- Ca2Mg(BO3)2 (R-3m): DFT (r2SCAN) mean electron effective mass 0.63 electron masses
- C₈H₆Cl₃NO (Pc, no. 7): r2SCAN+rVV10 elastic constant (C44) 14.3 GPa, elastic constant (C55) 7.1 GPa, elastic constant (C66) 2.3 GPa, elastic constant (C15) -1.3 GPa, elastic constant (C25) 2.0 GPa, elastic constant (C35) -1.0 GPa
- C₁₄H₁₁NO₄S (P1̄, no. 2): r2SCAN+rVV10 electrons per atom (filled shells, C 2p) 2.7, band centre from the valence band top (filled shells, C 2p) -5.12 eV, electrons per atom (filled shells, H 1s) 0.7, band centre from the valence band top (filled shells, H 1s) -5.79 eV, electrons per atom (filled shells, O 2p) 4.4, band centre from the valence band top (filled shells, O 2p) -4.37 eV
- Sc₈Ge₃AsTe₄ (R3̄m, no. 166): DFT (r2SCAN) electrons per atom (filled shells, Te 5p) 4.7, band centre from the Fermi level (filled shells, Te 5p) -3.79 eV
- MgAg2Bi (P4/mmm): DFT (r2SCAN) electrons per atom (filled shells, Ag 4d) 9.9, band centre from the Fermi level (filled shells, Ag 4d) -5.20 eV, electrons per atom (filled shells, Bi 6s) 1.9, band centre from the Fermi level (filled shells, Bi 6s) -11.03 eV, electrons per atom (filled shells, Bi 6p) 3.8, band centre from the Fermi level (filled shells, Bi 6p) -3.05 eV
- Ta₆WAl (Pm3̄, no. 200): DFT (r2SCAN) (remark: metallic, and in good metals electrons carry most of the heat) bulk over shear modulus 2.43, longitudinal sound speed 4.55 km/s, transverse sound speed 2.35 km/s, mean sound speed 2.63 km/s, Debye temperature 301 K, minimum lattice thermal conductivity 0.76 W/(m K)
- Pd₈BiSb₂ (P1̄, no. 2): DFT (r2SCAN) formation energy -0.37 eV per atom
- YbY2S4 (I-42d): hybrid DFT (HSE06) calculated least direct gap 1.74 eV, calculated band gap with spin-orbit coupling 1.21 eV, calculated least direct gap with spin-orbit coupling 1.21 eV
- La6RuIr (R-3): DFT (r2SCAN) states at the Fermi level 0.90 per eV per atom
- CaMg₆Zn₆ (P6/mmm, no. 191): DFT (r2SCAN) nearest neighbours (Zn–Zn) 2.70 Å, nearest neighbours (Mg–Zn) 2.78 Å, nearest neighbours (Ca–Mg) 3.11 Å
- V₅P₂N (Pbam, no. 55): DFT (r2SCAN) resistivity times mean free path along worst axis 37.4 ×10⁻¹⁶ Ω m²
- Ag₆V₂O₅(AsO₄)₂ (C2/c, no. 15): DFT (r2SCAN) electron mass (at 14° from [10−1]) 1.9 m_e, electron mass (along b) 4.4 m_e, electron mass (at 8° from [101]) 5.6 m_e
- Sr₂BiSnO₆ (P2₁/c, no. 14): DFT (r2SCAN) daylight through a 10 nm film 80 %, width of hyperbolic range 0.11 eV, mean interband ε2 from 800 to 2500 nm 0.01
- AlBO₃ (Pnma, no. 62): DFT (r2SCAN) mean electron effective mass 1.10 electron masses
- SrZn₁₁Al (C2/m, no. 12): DFT (r2SCAN) plasma frequency 5.48 eV, rms Fermi velocity 9.55 ×10⁵ m/s, resistivity times mean free path 16.7 ×10⁻¹⁶ Ω m², lowest plasma frequency 4.65 eV, highest plasma frequency 6.80 eV, resistivity times mean free path along best axis 11.9 ×10⁻¹⁶ Ω m²
- CsSbH₂Cl₈ (P1̄, no. 2): r2SCAN+rVV10 gap slope with pressure -15.9 meV/GPa, calculated gap slope with log volume 0.18 eV, hydrostatic bulk modulus 11.3 GPa